DFT results

Task: estimate the GGA-PBEsol result for Ti4Ru3In [P4/mmm].
Answer: cell volume per atom 15 Å^3/atom

Task: estimate the LDA result for antiperovskite Mn3HgN (remark: not the ground state; doubtful).
Answer: formation energy -0.2 eV atom⁻¹